Computed values

[PBE] Ge4VW in F222: density of states within about 0.4 eV of the Fermi level = 0.489 states/eV per atom, spin polarisation near the Fermi level = -2.17 %, largest spin moment on one atom = 0.550 μB
[PBE] MoN2V in P-3m1, Va(N) (q = 0), 36-atom cell: density of states within about 0.4 eV of the Fermi level = 0.485 states/eV per atom
[PBE] CoNiPt2Si4 in Pm, Ag(Pt) (next to 2 Co, 2 Pt and 6 Si), under +0.5% of biaxial strain in the (001) plane (on the ordered crystal's own axes), 25% Ag: density of states within about 0.4 eV of the Fermi level = 0.305 states/eV per atom
[PBEsol] NbSi4W in C2/m, Hf(Nb), under -3% of biaxial strain in the (001) plane ({101} on the underlying tetragonal axes), 25% Hf: density of states within about 0.4 eV of the Fermi level = 0.255 states/eV per atom
[LDA] B4C2FeLu2Ni3 in C222: density of states within about 0.4 eV of the Fermi level = 0.263 states/eV per atom, energy of mixing from LuNi2B2C and LuFe2B2C in the I4/mmm structure = -28.99 meV/atom
[PBEsol] HfN4Ti3 in P4/mmm, Vac(N) (q = 0) (next to 1 Hf and 5 Ti), 32-atom cell: density of states within about 0.4 eV of the Fermi level = 0.409 states/eV per atom
[LDA] Hf3N4Zr in Pm-3m: density of states within about 0.4 eV of the Fermi level = 0.297 states/eV per atom
[PBEsol] MoW3 in Cmmm, Zr(W) (site 4 of 4), 16.7% Zr: density of states within about 0.4 eV of the Fermi level = 0.576 states/eV per atom
[PBEsol] AlGaNP in R3m: density of states within about 0.4 eV of the Fermi level = 0.166 states/eV per atom
[LDA] titanium mononitride (TiN) in P6_3/mmc, Vac(Ti) (q = 0), 48-atom cell: density of states within about 0.4 eV of the Fermi level = 0.358 states/eV per atom
[PBEsol] NbW2CN2 in Cm, Ta substituting for Nb, 25% Ta: density of states within about 0.4 eV of the Fermi level = 0.278 states/eV per atom
[r²SCAN] iridium dioxide (IrO2) in P4_2/mnm, Vac(O) (q = 0), 24-atom cell: density of states within about 0.4 eV of the Fermi level = 0.476 states/eV per atom
[r²SCAN] BaPtSi3 in I4mm: density of states within about 0.4 eV of the Fermi level = 0.309 states/eV per atom
[LDA] germanium (Ge): density of states within about 0.4 eV of the Fermi level = 0.028 states/eV per atom
[LAK] La5Sb3 in P6_3/mcm, Vac(La) (q = 0) (5-fold site), 32-atom cell (remark: doubtful): density of states within about 0.4 eV of the Fermi level = 0.910 states/eV per atom
[PW91] CIn2N in R-3m: density of states within about 0.4 eV of the Fermi level = 0.418 states/eV per atom